DFT results

When NaFeW2O8 in P2/c is calculated with r2SCAN+U, the magnetization M is 0.0 μB per atom.
When Cu6ZnFe2Si3S12 in I-4 is calculated with r²SCAN, the magnetization M is 0.0 μB per atom.
We ran r²SCAN on CBTS in P3121 and found that its magnetization M is 0.0 μB per atom.
We ran r²SCAN on intermetallic Sc2In in P63/mmc (remark: the magnetic order is undecided) and found that its magnetization M is 0.3 μB per atom.
When erbium bismuth oxide (ErBiO3) in R3c is calculated with HSE (remark: 4f moments left out), the magnetization M is 0.0 μB per atom.
We ran r²SCAN on Cu2MnS3 in Fdd2 and found that its magnetization M is 0.5 μB per atom.
We ran r2SCAN+rVV10 on Ba(SH)I in P63mc and found that its magnetization M is 0.0 μB per atom.
When cesium chromium telluride (CsCr2Te4) in P2/m is calculated with r²SCAN (remark: the magnetic order is undecided), the magnetization M is 0.8 μB per atom.
When scandium nickel germanide (Sc3Ni4Ge4) in Immm is calculated with r2SCAN+rVV10, the magnetization M is 0.0 μB per atom.
We ran HSE on iron vanadium oxide (FeV2O6) in C2/m (remark: the magnetic order is undecided) and found that its magnetization M is 0.4 μB per atom.
When lithium silver oxide (LiAg3O4) in P2/m is calculated with r²SCAN, the magnetization M is 0.0 μB per atom.
We ran r²SCAN on Hf4GeSi3 in P21/m and found that its magnetization M is 0.0 μB per atom.
When intermetallic Zr5Ga3 in P63/mcm is calculated with r²SCAN (remark: the magnetic order is undecided), the magnetization M is 0.1 μB per atom.
When Ba3Pd2Au3 in Cmcm is calculated with r²SCAN, the magnetization M is 0.0 μB per atom.
We ran vdW-DF3-opt2 on intermetallic Ba2Ga in I4/mmm and found that its magnetization M is 0.0 μB per atom.
When yttrium fluoride in P-3c1 is calculated with r²SCAN, the magnetization M is 0.0 μB per atom.
We ran PBE0 on scheelite hafnium germanate and found that its magnetization M is 0.0 μB per atom.
When NaLa5Mg4W4O24 in Cm is calculated with r2SCAN+rVV10, the magnetization M is 0.0 μB per atom.
When yttrium silver selenide (YAg3Se3) in P-31m is calculated with HSE, the magnetization M is 0.0 μB per atom.
We ran r²SCAN on In5Ge in Cmmm and found that its magnetization M is 0.0 μB per atom.
We ran r2SCAN+rVV10 on CaSn4Te5 in R-3m and found that its magnetization M is 0.0 μB per atom.
We ran r²SCAN on lanthanum magnesium antimonide (La2MgSb4) in P-4m2 and found that its magnetization M is 0.0 μB per atom.
We ran r2SCAN+rVV10 on magnesium gallium telluride (MgGa2Te4) in I-4 and found that its magnetization M is 0.0 μB per atom.
When potassium niobium tungsten oxide (KNbWO6) in Ima2 is calculated with r2SCAN+rVV10, the magnetization M is 0.0 μB per atom.
When CeBi2O4Se in P4/mmm is calculated with r2SCAN+rVV10, the magnetization M is 0.0 μB per atom.
When calcium platinum phosphide (CaPtP) in Pmc21 is calculated with r²SCAN, the magnetization M is 0.0 μB per atom.
When spinel cobalt chromite is calculated with r2SCANh, the magnetization M is 0.4 μB per atom. In experiments on CoCr2O4 (Fd-3m), the saturation moment per atom is 0.0257 μB (spinel, 0 K).
When BaGa2SiSe6 in P1 is calculated with r²SCAN, the magnetization M is 0.0 μB per atom.
We ran r²SCAN on BaZnOTe in P63mc and found that its magnetization M is 0.0 μB per atom.
We ran r2SCAN+rVV10 on triclinic silver dimolybdate and found that its magnetization M is 0.0 μB per atom.
When RbPrTe4 in P4/nbm is calculated with r2SCAN+rVV10 (remark: 4f moments left out), the magnetization M is 0.0 μB per atom.
We ran r²SCAN on praseodymium iridium oxide (Pr6IrO12) in R-3 (remark: 4f moments left out; the magnetic order is undecided) and found that its magnetization M is 0.2 μB per atom.